[r²SCAN] bismuth at the coincidence-lattice interface of copper (111) with the oxygen-terminated (0001) face of α-quartz SiO2, lowest-energy site, one solute atom per 0.66 nm², 4:1 surface unit cell match, twist angle 0°, SiO2 strain 2.8% and 2.8% (remark: an idealized interface, with no sites tried inside the SiO2): shortest Bi–O interatomic distance involving the solute = 2.43 Å, shortest Bi–Cu interatomic distance involving the solute = 2.62 Å, shortest Bi–Si interatomic distance involving the solute = 3.28 Å, Bader charge of the Bi solute = 0.58 e, Voronoi cell volume of the Bi solute = 15.4 Å3